According to r2SCAN, Sr₂AuGe in P4/mmm has an electrons per atom (filled shells, Au 5d) of 9.9, a band centre from the Fermi level (filled shells, Au 5d) of -4.27 eV, an electrons per atom (filled shells, Ge 4s) of 1.8, a band centre from the Fermi level (filled shells, Ge 4s) of -7.67 eV, an electrons per atom (filled shells, Ge 4p) of 3.8 and a band centre from the Fermi level (filled shells, Ge 4p) of -1.20 eV.